HSE06 gives orthorhombic PbGa2O4 (space group Ama2) a complexity factor of the electrons in HSE06 of 1.2, an electron mass in HSE06, in the lightest direction of 0.71 mₑ, an electron mass in HSE06, in the heaviest direction of 1.28 mₑ, a least vertical distance from the electrons' band to the next, near its edge, in HSE06 of 0.57 eV, an assured complexity factor of the electrons in HSE06 of 1 and an assured density-of-states mass of the electrons in HSE06 of 0.83 mₑ.